DFT results

DFT-LDA run on BaNi2AsBi (I4mm) finished: average DOS within approximately ±0.2 eV of the Fermi level = 0.725 states/eV per atom
optB88-vdW run on Fe3Co2Pd (P4/mmm) finished: average DOS within approximately ±0.2 eV of the Fermi level = 0.730 states/eV per atom, spin polarisation of the electronic states near the Fermi level = -61.23 %, maximum atom-resolved spin moment = 2.753 μB
DFT-LDA run on Pd2MnPt3Ni2 (Cmmm), on the lattice of Fe2MnPt3Ni2 finished: average DOS within approximately ±0.2 eV of the Fermi level = 1.384 states/eV per atom, spin polarisation of the electronic states near the Fermi level = -9.53 %, maximum atom-resolved spin moment = 3.117 μB
rSCAN run on Au3Pd2Cu2Al2 (P3m1), +1.5% uniaxial strain along [0001] finished: average DOS within approximately ±0.2 eV of the Fermi level = 0.322 states/eV per atom
DFT (PBEsol) run on LuAu2In (Fm-3m) finished: average DOS within approximately ±0.2 eV of the Fermi level = 0.419 states/eV per atom, average Fermi velocity = 9.049 10⁵ m/s
DFT-LDA run on WNbCo6 (P4/mmm), +3.6% biaxial strain in the (001) plane finished: average DOS within approximately ±0.2 eV of the Fermi level = 1.123 states/eV per atom
DFT (PBEsol) run on Mn2AuPdNi4 (Pmmm) finished: average DOS within approximately ±0.2 eV of the Fermi level = 0.864 states/eV per atom, spin polarisation of the electronic states near the Fermi level = -20.40 %, maximum atom-resolved spin moment = 3.489 μB
DFT (PBE) run on Hg2SbBr (P3m1), on the lattice of Hg2BiBr finished: average DOS within approximately ±0.2 eV of the Fermi level = 0.358 states/eV per atom, average Fermi velocity = 6.404 10⁵ m/s
rSCAN run on Mg2TlAl (F-43m) finished: average DOS within approximately ±0.2 eV of the Fermi level = 0.408 states/eV per atom
r2SCAN meta-GGA run on ordered Zr0.4Ti0.6N (I4/mmm), -0.75% biaxial strain in the (001) plane finished: average DOS within approximately ±0.2 eV of the Fermi level = 0.394 states/eV per atom
r2SCAN meta-GGA run on AuInO2 (P4/mmm) finished: average DOS within approximately ±0.2 eV of the Fermi level = 0.355 states/eV per atom, average Fermi velocity = 2.621 10⁵ m/s
DFT (PBEsol) run on ordered TiSi0.5Ge0.5 (Pmmm), +0.75% biaxial strain in the (001) plane finished: average DOS within approximately ±0.2 eV of the Fermi level = 0.572 states/eV per atom, average in-plane stress (σ_xx + σ_yy)/2 (tensile > 0) = 1.817 GPa
PW91 run on YCu2In (Fm-3m), on the lattice of ScCu2In finished: average DOS within approximately ±0.2 eV of the Fermi level = 0.317 states/eV per atom, average Fermi velocity = 6.931 10⁵ m/s
DFT (PBEsol) run on TaMoC2 (P4/mmm) finished: average DOS within approximately ±0.2 eV of the Fermi level = 0.445 states/eV per atom, average Fermi velocity = 7.100 10⁵ m/s, Voigt–Reuss–Hill shear modulus = 200.3 GPa, polycrystalline Young's modulus (Hill) = 504.7 GPa, elastic constant C11 = 606.5 GPa, elastic constant C12 = 287.3 GPa
DFT (PBEsol) run on TiNbCN (R3m) finished: average DOS within approximately ±0.2 eV of the Fermi level = 0.349 states/eV per atom, average Fermi velocity = 6.195 10⁵ m/s
DFT (PBE) run on W3Cr3Ga2 (Pmm2), on the lattice of V3Cr3Ga2 finished: average DOS within approximately ±0.2 eV of the Fermi level = 0.553 states/eV per atom
DFT (PBE) run on HfZrTiN3 (P3m1), +0.5% uniaxial strain along [0001] finished: average DOS within approximately ±0.2 eV of the Fermi level = 0.357 states/eV per atom, strain energy per atom = 0.271 meV/atom, uniaxial stress (tension positive) = 1.553 GPa
DFT (PBEsol) run on SbB4As5 (R3m) finished: average DOS within approximately ±0.2 eV of the Fermi level = 0.115 states/eV per atom
DFT (PBEsol) run on Ti2NbN3 (Immm), +2.25% biaxial strain in the (001) plane finished: average DOS within approximately ±0.2 eV of the Fermi level = 0.419 states/eV per atom, strain energy per atom = 16.38 meV/atom, average in-plane stress (σ_xx + σ_yy)/2 (tensile > 0) = 12.36 GPa
DFT-LDA run on CrTi3MoN5 (I4mm), on the lattice of CrTi3ZrN5 finished: average DOS within approximately ±0.2 eV of the Fermi level = 0.468 states/eV per atom, spin polarisation of the electronic states near the Fermi level = -4.23 %, maximum atom-resolved spin moment = 2.324 μB
MS2 run on Ti2N (P-3m1) finished: average DOS within approximately ±0.2 eV of the Fermi level = 0.964 states/eV per atom, average Fermi velocity = 2.263 10⁵ m/s
WC run on RhCu2Al6 (P2/m) finished: average DOS within approximately ±0.2 eV of the Fermi level = 0.322 states/eV per atom
r2SCAN meta-GGA run on CsSb (F-43m) finished: average DOS within approximately ±0.2 eV of the Fermi level = 5.350 states/eV per atom, average Fermi velocity = 0.625 10⁵ m/s, energy per atom referenced to the P212121 structure = 1282 meV/atom
rVV10 run on mackinawite (FeS) (P4/nmm), on the lattice of FeSe (remark: doubtful) finished: average DOS within approximately ±0.2 eV of the Fermi level = 0.532 states/eV per atom, average Fermi velocity = 2.937 10⁵ m/s, Voigt–Reuss–Hill shear modulus = 18.09 GPa, polycrystalline Young's modulus (Hill) = 42.76 GPa, elastic constant C11 = 122.0 GPa, elastic constant C12 = 61.27 GPa
DFT (PBEsol) run on TiW2 (I4/mmm) finished: average DOS within approximately ±0.2 eV of the Fermi level = 0.940 states/eV per atom, average Fermi velocity = 4.453 10⁵ m/s, unscreened plasma energy averaged over polarisation directions = 6.410 eV, intraband plasma energy for polarisation parallel to the basal plane = 7.128 eV, free-carrier plasma energy in the c direction = 4.654 eV, ρ × λ (directional average) = 6.608 10⁻¹⁶ Ω m²
WC run on Ta4WN5 (P-6m2), +2% uniaxial strain along [0001] finished: average DOS within approximately ±0.2 eV of the Fermi level = 0.253 states/eV per atom
optB88-vdW run on PtMoSe4 (P2/m), at 1 GPa finished: average DOS within approximately ±0.2 eV of the Fermi level = 0.626 states/eV per atom
LAK run on corundum V2O3 (R-3c) (remark: not the ground state) finished: average DOS within approximately ±0.2 eV of the Fermi level = 0.498 states/eV per atom, maximum atom-resolved spin moment = 1.586 μB; vs experiment: ordered moment = 1.2 μB (for V)
PW91 run on NbAs (Fm-3m) finished: average DOS within approximately ±0.2 eV of the Fermi level = 0.933 states/eV per atom, average Fermi velocity = 5.163 10⁵ m/s
DFT (PBE) run on Nb3WC2 (Cm) finished: average DOS within approximately ±0.2 eV of the Fermi level = 0.392 states/eV per atom
DFT (PBE) run on HfTaC2 (P4/mmm), at 15 GPa finished: average DOS within approximately ±0.2 eV of the Fermi level = 0.261 states/eV per atom
PBE+D3(BJ) run on ordered ZrS0.5SeTe0.5 (P3m1), on the lattice of Mo2SSe2Te finished: average DOS within approximately ±0.2 eV of the Fermi level = 0.633 states/eV per atom